Simulation summary

According to r2SCAN+rVV10, a (20-21) slab of BP [P63mc, no. 186] (remark: may be polar) has a surface energy σ of 2.47 J/m^2.
According to DFT-r2SCAN, a (310) slab of GaAsO4 [I41md, no. 109] has a surface energy σ of 1.03 J/m^2.
According to DFT-r2SCAN, a (111) slab of CuLiSe [F-43m, no. 216] has a surface energy σ of 0.33 J/m^2.
According to DFT-r2SCAN, a (101) slab of SnAl2Zn2As4Se [I-4m2, no. 119] (remark: may be polar) has a surface energy σ of 0.65 J/m^2.
According to r2SCAN+rVV10, a (110) slab of Sn4GaInNa2 [P21, no. 4] (remark: may be polar) has a surface energy σ of 0.68 J/m^2.
At the DFT-r2SCAN level, a (010) slab of Pt5P5HS5Cl2 [Cc, no. 9] shows a surface energy σ of 0.92 J/m^2.
At the r2SCAN+rVV10 level, a (0001) slab of Sb2Se2S [R-3m, no. 166] shows a surface energy σ of 0.16 J/m^2.
According to DFT-r2SCAN, a (111) slab of half-Heusler NiLuSb (spin polarization neglected) (remark: may be polar) has a surface energy σ of 1.70 J/m^2.